Compound, Space group, Case, Method, Result
GeO6Si2, C2, "+3.6% (010) biaxial strain, out-of-plane dimension fixed", PBE, average nearest-neighbour interatomic distance 1.658 Å; minimum distance from Si to its nearest neighbors 1.639 Å; longest Si bond length in the first coordination shell 1.650 Å
GeZrTiO6, P3m1, on the lattice of HfZrTiO6, PBE, average nearest-neighbour interatomic distance 2.053 Å; avg. NN distance at the Ge site (8 neighbors) 2.120 Å
ordered NbAs0.375P0.625, Cm, "+3% (001) biaxial strain, out-of-plane dimension fixed", r²SCAN, average nearest-neighbour interatomic distance 2.600 Å; minimum distance from Nb to its nearest neighbors 2.570 Å; longest Nb bond length in the first coordination shell 2.691 Å
KAuO2, Cmcm, on the lattice of KCuO2, PBEsol, average nearest-neighbour interatomic distance 2.106 Å; avg. NN distance at the Au site (4 neighbors) 1.975 Å
Chevrel-phase BaMo6S8, -, "-1.5% (0001) biaxial strain, out-of-plane dimension fixed", r²SCAN, average nearest-neighbour interatomic distance 2.450 Å; minimum distance from Ba to its nearest neighbors 2.989 Å; longest Ba bond length in the first coordination shell 3.190 Å
Ti3CoPd2Ge3 (titanium cobalt palladium germanide), Amm2, "under uniaxial strain of +1% in the [100] direction, other dimensions fixed", PBE, average nearest-neighbour interatomic distance 2.501 Å; minimum distance from Pd to its nearest neighbors 2.504 Å; longest Pd bond length in the first coordination shell 3.118 Å
TiNbSi2 (titanium niobium silicide), Pmmm, "under uniaxial strain of +3% in the [010] direction, other dimensions fixed", LDA, average nearest-neighbour interatomic distance 2.609 Å; minimum distance from Nb to its nearest neighbors 2.609 Å; longest Nb bond length in the first coordination shell 2.934 Å
CoPdGe2, Pmn21, "+3% uniaxial strain along [100], other dimensions held", PBEsol, average nearest-neighbour interatomic distance 2.400 Å; minimum distance from Pd to its nearest neighbors 2.392 Å; longest Pd bond length in the first coordination shell 2.962 Å
lead(II) zirconate (PbZrO3), Amm2, "+2.4% (001) biaxial strain, out-of-plane dimension fixed", PBE, average nearest-neighbour interatomic distance 2.122 Å; minimum distance from Zr to its nearest neighbors 2.036 Å; longest Zr bond length in the first coordination shell 2.287 Å
H2MgO2, C2/m, using the H2MnO2 cell parameters, rVV10, average nearest-neighbour interatomic distance 1.214 Å; avg. NN distance at the Mg site (6 neighbors) 2.178 Å
Cr6CoCu intermetallic, P-6m2, using the V6CoCu cell parameters, PBE, average nearest-neighbour interatomic distance 2.491 Å; avg. NN distance at the Cr site (12 neighbors) 2.635 Å
rutile vanadium(IV) oxide, P4_2/mnm, "+2% (001) biaxial strain, out-of-plane dimension fixed", PBEsol, average nearest-neighbour interatomic distance 1.917 Å; minimum distance from O to its nearest neighbors 1.917 Å; longest O bond length in the first coordination shell 1.968 Å